Simulation summary

## bare Ir(111) surface, surface Ir atom (bonded to 9 Ir, and to Cl of the adsorbate; level with the adsorbate-free surface's top heavy atom; one of 6 alike) beside the adsorbed product of the step SiH2Cl* → SiH2* + Cl* (earlier: SiH2Cl2 dissociates at its bond to Cl), adsorbate coverage of 0.98 per nm²
PBEsol ΔSCF on r2SCAN+rVV10 geometries results
remark: its lab check passed, but had no case like this; one H had left the Si atom beforehand, which the equation doesn't show; the product may have lower forms
binding energy Eb of the iridium 4f7/2 level with respect to the Fermi energy after calibration to one experimental line: 60.46 eV
iridium 4f7/2 core-electron binding energy shift (ΔCEBE) from the same level in the substrate: -0.34 eV